| Crystal | Symmetry | Case | Theory | Remark | Result |
|---|---|---|---|---|---|
| hydrogen-terminated Si(001)-2×1 surface with SB steps in the rebonded configuration | - | reaction Ge2H6(g) + H* → GeH3* + GeH4(g) (exchange with a surface group; the molecule's Ge atom gives one of its own H atoms to the leaving group, and takes the surface's) at a surface Si atom that is rebonded to a step, cell cross-section 4.73 nm² parallel to the surface | r²SCAN+rVV10 | not checked against measurements | adsorption energy prior to reaction, negative for binding -0.37 eV; reaction energy from separated reactants to separated products -0.14 eV; reaction energy ΔE, separated reactants → adsorbed products (before desorption) -0.36 eV; desorption energy of the gaseous product 0.22 eV |
| clean Cu(111) surface | - | reaction HfCl4 → HfCl3* + Cl* at a full inhibitor layer of pyridine (bound by pyridine → C5H4N* + ½ H2; 4.7 per nm²), less one molecule per cell,, supercell area 1.48 nm², p_gas = 10 Pa | transition-state theory on rev-vdW-DF2//r²SCAN+rVV10 | not checked against measurements; from a constrained structure, not a true saddle; the inhibitors move aside, over an unknown barrier; the product can fall back, so it assumes a further step that takes 1 s; the top may be a constrained point on the way into the layer; with estimated vibrations | log10 of the net rate per site in s⁻¹ at 150 °C, for this reaction in the absence of competing ones -9.0; log10 of the net rate per site in s⁻¹ at 250 °C, for this reaction in the absence of competing ones -9.6; log10 of the net rate per site in s⁻¹ at 350 °C, for this reaction in the absence of competing ones -10.0 |
| bimolecular gas-phase exchange TiCl₄ + Al(C₂H₅)₃ → Ti(C₂H₅)Cl₃ + Al(C₂H₅)₂Cl | - | - | PBE0-D3(BJ)//ωB97X-D3(BJ) | not checked against measurements | enthalpy of reaction at 298 K -32.4 kJ mol⁻¹ |
| gaseous P(CF3) | - | name: (trifluoromethyl)phosphorus | B2GP-PLYP-D3(BJ)//ωB97X-D3(BJ) | the singlet is spin-contaminated, so the true gap is probably about twice this | singlet energy relative to the triplet (without ZPE) 0.37 eV |
| Mo(CO)6 adsorbed on Si-terminated Mo3Si(110) | - | - | detailed balance with unit sticking on optB88-vdW//rev-vdW-DF2 | the same calculation in rev-vdW-DF2 missed its lab check on binding energies | log10(k_des/s⁻¹) at 200 °C 11.5; log10(k_des/s⁻¹) at 300 °C 12.3; log10(k_des/s⁻¹) at 400 °C 12.8 |
| amorphous InGaZnO₄ generated with a cooling rate of 3 K/ps | - | O atom (neighbours Ga at 1.96 Å (which has 5 O), Zn at 2.04 Å (4 O), Zn at 2.10 Å (5 O), In at 2.17 Å (6 O); 2.57 Å from the defect) at interstitial H (charge 0; as H on metal; nearest metals Zn at 1.7 Å, Zn at 1.8 Å, Ga at 2.9 Å, Zn at 3.4 Å and Zn at 3.5 Å) | HSE06 on r²SCAN geometries | a learned potential made the glass; this form is never the stable one in HSE06 | local s spin magnetization inside the PAW sphere 0.002 electrons; p-projected spin density integrated over the atomic PAW sphere 0.049 electrons |
| α-Al₂O₃ | R3̄c, No. 167 | Vac_Al defect, M_tot = 2 μ_B at q = -1, M_tot = 1 μ_B at q = -2, metastable state at q = -1 | HISS | - | generalized coordinate change ΔQ, charge states -1/-2 1.61 amu^½ Å; peak atomic displacement for the -1/-2 charge-state pair 0.19 Å |
| freestanding HfO₂ membrane with (111) faces and 6 cation layers, derived from the polar oIII polymorph (Pca2_1) | - | bulk P ∥ c, clean slab | LDA on r²SCAN+rVV10 geometries | not checked against measurements | energy of the uncleaved crystal above the bulk monoclinic phase (space group P21/c) 48.6 meV per cation; vacuum level difference between the polar faces (positive minus negative) -2.46 eV |
| the gas-phase dissociative ionization e⁻ + AlPhCl2 → AlPhCl + Cl⁺ + 2 e⁻ | - | - | ωB97M-V//ωB97X-D3(BJ) | not checked against measurements | thermochemical onset at 0 K 18.20 eV |
| α-quartz O₂Si | - | P_Si–F_O complex, charge -1, spin 1/2, about C1 symmetry, nucleus: P with 3 O at 1.62 to 1.74 Å and 1 Si at 2.47 Å, part of the defect and with the most spin | HSE | this charge is never the stable one; the isotropic part lacks core polarization | ³¹P HFC Axx (principal value of smallest magnitude) 675 MHz; ³¹P principal hyperfine coupling constant (intermediate in magnitude) 718 MHz; largest-magnitude principal value of the ³¹P hyperfine tensor 1061 MHz |
| gaseous C2F6 | - | name: hexafluoroethane | r²SCAN-D4//ωB97X-D3(BJ) | not checked against measurements; the ion is at best metastable | AEA (highly stretched anion) -0.74 eV; VDE at the anion's greatly elongated equilibrium geometry 2.57 eV |
| gaseous CrI | - | name: chromium monoiodide | r²SCAN-D4//ωB97X-D3(BJ) | not checked against measurements; a ground state's spin is unsure; probably a little low, as the bonds to iodine come out too short | E(neutral) − E(anion) at the anion's equilibrium geometry 1.57 eV |